Crystal, Space group, Case, Theory, Remark, γ_surf [J m-2], experiment
Th3B2C3, P2/m, "(110) surface, 10.4 Å film", GGA-PBEsol, -, 1.16, -
fcc Co, -, "(111) face, 12.2 Å film", optB88-vdW, doubtful: it includes the strain energy of another functional's geometry, 2.45, "Co (Fm-3m): mean surface energy 2.282 J/m² (high temperature, near melting point)"
Sc2AlN3, Cmc2_1, "(100) face, 10.6 Å film", PET-OMat-S (machine-learned potential), -, 1.39, -
NbAsP, C2/m, "(100) face, 12.1 Å film", GGA-PBEsol, doubtful: it includes the strain energy of another functional's geometry, 1.67, -
ordered Sc0.5In0.5N, R-3m, "(11-20) face, 8.1 Å film", GGA-PBEsol, -, 2.27, -
Heusler MnNi2Ge, Fm-3m, "(110) face, 8.1 Å film", GGA-PBEsol, -, 1.60, -
ordered FeSe0.5Te0.5, P-6m2, "(11-20) face, 8.0 Å film", PET-OMat-S (machine-learned potential), -, 0.15, -
CdGa4As4S, R3m, "(11-20) surface, 8.0 Å film", GGA-PBEsol, -, 0.61, -
C54 TiGe2, Fddd, "(001) face, 6.6 Å film", PET-OMAD-S (machine-learned potential), -, 1.66, -
WC-type MoP, -, "(11-20) face, 9.7 Å film", PET-OMat-S (machine-learned potential), -, 2.29, -
ordered Ga0.5Al0.5, C2/m, "(100) face, 14.2 Å film", DFT-LDA, doubtful: it includes the strain energy of another functional's geometry, 0.75, -
wurtzite ZnSe, -, "(10-10) face, 3.4 Å film", GGA-PBEsol, -, 0.32, "ZnSe (F-43m): surface energy 0.6 J/m² ((110) face, fracture energy, fracture experiments)"
IrIn2, Fddd, "(010) surface, 10.0 Å film", GGA-PBEsol, doubtful: it includes the strain energy of another functional's geometry, 1.23, -
zincblende InN, -, "(110) face, 10.7 Å film", GGA-PBE, -, 1.27, -
Mn2V2O7, C2/m, "(110) face, 15.0 Å film", MACE-MPA-0 (machine-learned potential), -, 0.47, -
CaI2, Pnnm, "(001) surface, 11.4 Å film", GGA-PBE, doubtful: it includes the strain energy of another functional's geometry, 0.24, -
pyrite-type SnO2, Pa-3, "(001) surface, 5.1 Å film", SevenNet-0 (machine-learned potential), -, 1.22, -
K2Sb2HfS6, P-3, "(10-10) face, 17.6 Å film", MACE-MPA-0 (machine-learned potential), -, 0.32, -
ordered AlAs0.5Sb0.5, R3m, "(11-20) face, 8.5 Å film", GGA-PBEsol, doubtful: it includes the strain energy of another functional's geometry, 0.64, -
MgC2, I4/mmm, "(001) face, 14.1 Å film", SCAN, doubtful: it includes the strain energy of another functional's geometry, 1.13, -
Hg3S2Se, Cm, "(010) surface, 12.6 Å film", Stillinger-Weber (force field), -, 0.60, -
KNiS2, C2/c, "(001) face, 10.2 Å film", GGA-PBE, -, 0.40, -
NiZnS4, P2_1/c, "(010) face, 11.4 Å film", GGA-PBEsol, -, 0.32, -
ordered In0.5Al0.5Bi, R-3m, "(11-20) face, 6.4 Å film", GGA-PBE, -, 0.41, -
w-BN, P63mc, "(11-20) surface, 5.1 Å film", GGA-PBEsol, -, 2.48, -
TaSiC2, P6_3mc, "(10-10) face, 11.1 Å film", GGA-PBEsol, -, 1.78, -
Pb5S2Se2Te, R-3m, "(11-20) surface, 6.5 Å film", MACE-MPA-0 (machine-learned potential), -, 0.40, -
InSc2N3, Immm, "(010) face, 9.1 Å film", PET-MAD-S 1.6 (machine-learned potential), -, 1.21, -
Ta2NbIr, Fm-3m, "(110) face, 9.0 Å film", PET-OMAD-S (machine-learned potential), -, 2.49, -
RbAuO2, Cmcm, "(100) face, 9.4 Å film", SevenNet-l3i5+D3(BJ) (machine-learned potential), -, 0.31, -
rocksalt SrS, -, "(001) face, 17.7 Å film", DFT-LDA, -, 0.51, -
antifluorite Rb2S, -, "(111) face, 13.6 Å film", PET-OMat-S (machine-learned potential), -, 0.15, -